First-principles data

According to PBEsol+U, hexagonal LaMg₆Ca in P6̄m2 has a bulk elastic modulus of 33 GPa. At the GW (G0W0@r2SCAN) level, HP1-SiS₂ (+1.2% shear deformation between [010] and [100]) shows a calculated direct gap Eg,dir of 5.265 eV. At the PBEsol level, cubic FeMnRb₂C₆N₆ in Fm3̄m (-0.5% [111] uniaxial strain) shows an electronic density of states near the Fermi level (within about 0.4 eV) of 0.265 states/eV per atom, a DOS spin polarization near EF of -91.11 %, a largest single-site spin moment (m_max) of 0.801 μ_B, an energy difference ΔE with respect to the unstrained lattice of 0.014 meV/atom and a tension-positive uniaxial stress of -0.060 GPa. At the WC level, triclinic MnCa₂N₃ in P1̄ shows a largest single-site spin moment (m_max) of 0.602 μ_B. According to HSE06+D3, SiHCl3 in P63 (at 2 GPa) has a unit cell dimension a of 6.683 Å, a lattice parameter c of 5.727 Å, a calculated density of 2.031 g/cm3, a nearest-neighbor distance averaged over all atoms of 1.796 Å and an average first-shell bond length around the Cl site of 2.021 Å. According to SevenNet-l3i5 (machine-learned potential), SrMnTeO6 in P312 has a G_Hill of 41.66 GPa, an isotropic Young's modulus in the Voigt–Reuss–Hill (VRH) scheme of 108.0 GPa, an elastic stiffness coefficient c11 of 194.3 GPa, an elastic stiffness coefficient c12 of 88.48 GPa, an elastic stiffness coefficient c13 of 45.71 GPa and an elastic stiffness coefficient c33 of 103.1 GPa. According to r2SCAN, a sheet of Hf3S4Se2 (remark: doubtful) has a me* of 0.38 mₑ. At the r2SCAN level, cubic CuPt₇ in Fm3̄m (external pressure of 10 GPa) shows an electronic density of states near the Fermi level (within about 0.2 eV) of 1.097 states/eV per atom. According to PBEsol, monoclinic Al₂Zn₂SiGeO₈F₂ in C2 has a lowest optical phonon frequency at Γ (imaginary shown as negative) of -45.27 cm^-1, a mean clamped-ion dielectric constant of 3.389 and a static refractive index n(0) averaged over directions of 1.841. According to PET-OMat-S (machine-learned potential), cubic InAg₇ in Fm3̄m has an atomic volume of 18.4 Å³ per atom. At the MACE-MPA-0 (machine-learned potential) level, tetragonal SnCdN₂ in I4̄2d shows a formation energy per atom of 0.21 eV per atom. According to LDA, tetragonal PtCoIr₂ in P4mm (90° spin-spiral state) (remark: doubtful) has a relative energy vs. the run started with all spins parallel of 40.18 meV per Co atom. According to MACE-MPA-0 (machine-learned potential), tetragonal Hg₂Pb₃S₅ in I4/mmm has a lowest optical phonon frequency at Γ (imaginary shown as negative) of -82.36 cm^-1. At the PBEsol level, trigonal Zn₃MgSSe₃ in P3m1 shows a unit cell dimension a of 3.976 Å, a lattice parameter c of 13.14 Å, a calculated density of 4.517 g/cm3 and a nearest-neighbor distance averaged over all atoms of 2.413 Å. At the SOGGA11 level, Sr3MgFe2O9 in P-3m1 (-4.5% biaxial strain in the (0001) plane, other dimensions held) shows a total magnetic moment per atom of 0.00 μB per atom. At the MACE-MPA-0 (machine-learned potential) level, tetragonal GeSnSTe in P4/mmm shows a formation energy per atom of -0.13 eV per atom. At the v2-sregTM level, perovskite-type Rh₃YB in Pm3̄m shows an electronic density of states near the Fermi level (within about 0.2 eV) of 0.701 states/eV per atom. At the SCAN level, monoclinic Na₃Rb₂Br₅ in C2/m (remark: doubtful: it includes the strain energy of another functional's geometry) shows a formation energy per atom of -1.95 eV per atom. At the SevenNet-0 (machine-learned potential) level, PbZn5S6 in P3m1 shows a formation energy per atom of -0.72 eV per atom. According to LAK, IrSn in R-3m has a formation energy per atom of 0.16 eV per atom. At the PBEsol level, orthorhombic InIrSr in Pnma shows an atomic volume of 23.1 Å³ per atom. At the EAM (force field) level, rhombohedral Al₂CuTi₂ in R3m (remark: without LO-TO splitting) shows a highest optical phonon frequency at Γ of 278 cm^-1. At the PBEsol level, orthorhombic HgZn₂Co₃Zr₃ in Amm2 (under biaxial strain of -4.5% in the (001) plane) shows an electronic density of states near the Fermi level (within about 0.4 eV) of 0.803 states/eV per atom, a DOS spin polarization near EF of -1.32 %, a largest single-site spin moment (m_max) of 0.269 μ_B, an energy difference ΔE with respect to the unstrained lattice of 34.20 meV/atom and a mean biaxial stress (tension positive) of -7.849 GPa. At the HSE06 level, Sc2SeTe2 in R3m (+2.4% biaxial strain in the (0001) plane, other dimensions held) shows a calculated direct gap Eg,dir of 1.910 eV. According to PBEsol, orthorhombic Ni₄Pd₃Mn in Immm (fixed MnPd₃Cu₄ cell) has a total magnetic moment per atom of 0.94 μB per atom. According to PBEsol, Mg2Cu in Fm-3m has a bulk elastic modulus of 49 GPa. At the PBEsol level, hexagonal AlGaRh₂V₂ in P6̄m2 shows an elastic stiffness coefficient c33 of 399.8 GPa, an elastic stiffness coefficient c44 of 26.07 GPa, a Poisson's ratio from the Hill-averaged bulk and shear moduli of 0.364, a longitudinal sound speed in the polycrystalline material of 5.823 km/s, a polycrystalline transverse sound velocity of 2.690 km/s and a θD from elastic constants of 379.6 K. According to PBEsol, rhombohedral Ga₃Zn₃Ag₂ in R32 has an atomic volume of 15.8 Å³ per atom. According to mBJ, monoclinic TlH₂N in P2₁/m (under biaxial strain of +0.5% in the (001) plane) has a calculated direct gap Eg,dir of 1.983 eV. According to SevenNet-l3i5+D3(BJ) (machine-learned potential), trigonal Sn₃TiS₈ in P3m1 (+1% [11̄00] uniaxial strain) has an energy difference ΔE with respect to the unstrained lattice of 0.721 meV/atom and a tension-positive uniaxial stress of 1.058 GPa. According to SevenNet-0 (machine-learned potential), MoNi3Ge2Si2 in Amm2 has a lowest optical phonon frequency at Γ (imaginary shown as negative) of 100.7 cm^-1. At the PBEsol level, trigonal Ga₂Pd₄Mg₃ in P3̄m1 (under biaxial strain of -2.4% in the (0001) plane) shows an atomic volume of 14.8 Å³ per atom.